Q: What does r²SCAN give for an additional Ar atom in a-WSi$_2$ (in one cell, at the highest saddle of the easiest endless path, with nearby atoms W 2.53, Si 2.72, Si 2.76, W 2.78 Å away, without zero-point energy) (remark: not checked against measurements; a site's energy may be too low, if the glass itself settled; a most stable site has a host atom moved to another place, and a lower one may have been missed; for H in metallic glasses such barriers are mostly above the measured ones; a learned potential made the glass)?
A: The activation energy of diffusion is 4.23 eV.

Q: What does PBEsol on rescaled r2SCAN geometries give for an additional C atom in a-Ta$_{36}$Si$_{14}$N$_{50}$ (one amorphous cell, bottleneck saddle of the minimum-barrier percolation path, Si 1.84 Å, Ta 2.03 Å, Ta 2.11 Å, Ta 2.37 Å nearby, zero-point energy excluded) (remark: not checked against measurements; a most stable site has a host atom moved to another place, and a lower one may have been missed; for H in metallic glasses such barriers are mostly above the measured ones; a learned potential made the glass)?
A: The activation energy of diffusion is 2.85 eV.

Q: What does PBEsol on rescaled r2SCAN geometries give for an extra O atom in amorphous Ta50Si20N30 (in one cell, at the highest saddle of the easiest endless path, with nearby atoms Si 1.75, Ta 2.05, Ta 2.19, Ta 2.21 Å away, without zero-point energy) (remark: not checked against measurements; a most stable site has a host atom moved to another place, and a lower one may have been missed; for H in metallic glasses such barriers are mostly above the measured ones; a learned potential made the glass)?
A: The activation energy of diffusion is 2.82 eV.

Task: estimate the r²SCAN result for an additional Ar atom in a-Ti$_{35}$Al$_{15}$N$_{50}$ (in one cell, at the highest saddle of the easiest endless path, with nearby atoms Ti 2.20, Al 2.32, Ti 2.33, N 2.41 Å away, without zero-point energy) (remark: not checked against measurements; a most stable site has a host atom moved to another place, and a lower one may have been missed; for H in metallic glasses such barriers are mostly above the measured ones; a learned potential made the glass).
Answer: activation energy of diffusion 4.23 eV

Task: estimate the RPBE on rescaled r2SCAN geometries result for an additional O atom in a-TaB$_2$ (in one cell, at the highest saddle of the easiest endless path, with nearby atoms Ta 1.98, Ta 2.00, Ta 2.04, B 2.07, B 2.10 Å away, without zero-point energy) (remark: not checked against measurements; a saddle's energy may be too low, if the glass itself settled; a most stable site has a host atom moved to another place, and a lower one may have been missed; for H in metallic glasses such barriers are mostly above the measured ones; a learned potential made the glass).
Answer: activation energy of diffusion 2.58 eV

Q: What does RPBE on rescaled r2SCAN geometries give for an additional O atom in a-W$_2$C (average over simulation cells, zero-point energy not included) (remark: not checked against measurements; an unconverged hop may be higher; a most stable site has a host atom moved to another place, and a lower one may have been missed; for H in metallic glasses such barriers are mostly above the measured ones; a learned potential made the glass)?
A: The activation energy of diffusion is 2.63 eV.

Task: estimate the PBEsol on rescaled r2SCAN geometries result for an additional N atom in a-TaC (one amorphous cell, bottleneck saddle of the minimum-barrier percolation path, C 1.46 Å, Ta 1.93 Å, Ta 1.96 Å, Ta 2.46 Å nearby, zero-point energy excluded) (remark: not checked against measurements; a site's energy may be too low, if the glass itself settled; a most stable site has a host atom moved to another place, and a lower one may have been missed; for H in metallic glasses such barriers are mostly above the measured ones; a learned potential made the glass).
Answer: activation energy of diffusion 3.82 eV

Q: What does PBEsol on rescaled r2SCAN geometries give for an additional C atom in a-Ta$_4$N$_5$ (in one cell, at the highest saddle of the easiest endless path, with nearby atoms N 1.45, Ta 2.09, Ta 2.22, Ta 2.25, Ta 2.33 Å away, without zero-point energy) (remark: not checked against measurements; a most stable site has a host atom moved to another place, and a lower one may have been missed; for H in metallic glasses such barriers are mostly above the measured ones; a learned potential made the glass)?
A: The activation energy of diffusion is 4.33 eV.

Task: estimate the r²SCAN result for an additional Cl atom in a-Ta$_{50}$N$_{32}$O$_{18}$ (average over simulation cells, zero-point energy not included) (remark: not checked against measurements; a cell of the glass isn't fully settled; the settled glass's own saddles weren't calculated, which makes the barrier unsure; a most stable site has a host atom moved to another place, and a lower one may have been missed; an unconverged hop may be higher; leaves out a cell with no converged saddle; for H in metallic glasses such barriers are mostly above the measured ones; a learned potential made the glass).
Answer: activation energy of diffusion 5.10 eV

Task: estimate the PBEsol on rescaled r2SCAN geometries result for an additional Cl atom in a-Ti$_{42}$Si$_8$N$_{50}$ (in one cell, at the highest saddle of the easiest endless path, with nearby atoms Ti 2.24, Ti 2.37, Si 2.44, Ti 2.47, N 2.57 Å away, without zero-point energy) (remark: not checked against measurements; a most stable site has a host atom moved to another place, and a lower one may have been missed; for H in metallic glasses such barriers are mostly above the measured ones; a learned potential made the glass).
Answer: activation energy of diffusion 3.72 eV

Q: What does PBEsol on rescaled r2SCAN geometries give for an extra C atom in amorphous Ti35Al15N50 (in one cell, at the highest saddle of the easiest endless path, with nearby atoms N 1.41, N 1.41, Ti 2.08, Ti 2.24, Ti 2.51 Å away, without zero-point energy) (remark: not checked against measurements; the glass itself settled at a saddle, which makes this unsure; a most stable site has a host atom moved to another place, and a lower one may have been missed; for H in metallic glasses such barriers are mostly above the measured ones; a learned potential made the glass)?
A: The activation energy of diffusion is 2.64 eV.